Calculations on monoclinic ordered MgGeAs1.5P0.5 (C2) with DFT-r2SCAN yield a r2SCAN Boltzmann-transport lattice thermal conductivity κl along the best-conducting direction at 300 K of 15.38 W/m·K.